First-principles data

Task: estimate the harmonic transition-state theory on RPBE//rev-vdW-DF2 result for Si3H8* → SiH3SiH2SiH2* + H* on Cl-precovered, Si-terminated tetragonal MoSi2(112) (8.1 Cl/nm²) (periodic surface cell of 1.24 square nanometres) (remark: the surface itself rearranges; the layer has a lower arrangement that the search missed; the layer rearranges into a higher form than its reference, and a lower one may exist; may include a further rebuilding of the surface; the reactant is unbound in this method, so this means little).
Answer: log10 of the rate constant of the forward reaction in s⁻¹ at 200 °C -9.1, log10 of the rate constant of the forward reaction in s⁻¹ at 300 °C -5.3 and log10 of the rate constant of the forward reaction in s⁻¹ at 400 °C -2.7

Task: estimate the rev-vdW-DF2 result for CH3C(CH2)OH adsorbed on the Al-terminated NiAl(100) surface (remark: this method missed its lab check).
Answer: adsorbate binding energy (negative = attractive) -2.29 eV and energy of formation from CH4(g), H2O(g) and H2(g) 1.05 eV

Q: What does optB88-vdW//rev-vdW-DF2 give for the reaction Ni(dmap)2* → Ni(CH3N(CH3)CHCH(CH3)O)(dmap)* + H* on Ni/Si-terminated NiSi(111) precovered with 2.6 H per nm² (1.54 nm² cell, dmap: 1-dimethylamino-2-propoxide) (remark: the same calculation in rev-vdW-DF2 missed its lab check on clean surfaces' barriers; the clean surface was searched harder than the layer; further bonds break past the saddle)?
A: The transition-state destabilisation relative to the clean surface, both energies referenced to the gas (positive = less stable) is 0.66 eV.

Task: estimate the harmonic transition-state theory on optB88-vdW//rev-vdW-DF2 result for the reaction Ir(CH2CHCH2)(CO)3* → Ir(CO)3* + CH2CHCH2* on Ir(211) precovered with 7.7 NH per nm² (1.82 nm² cell) (remark: the same calculation in rev-vdW-DF2 missed its lab check on clean surfaces' barriers; an adsorbed state may be short-lived; it may split as it lands; the barrier may be far too high, as the path may not begin at the reactant's lowest pose; may be too fast, as any rise to the separated fragments isn't counted).
Answer: log10 of the rate constant of the forward reaction in s⁻¹ at 200 °C 0.4, log10 of the rate constant of the forward reaction in s⁻¹ at 300 °C 2.5 and log10 of the rate constant of the forward reaction in s⁻¹ at 400 °C 4.0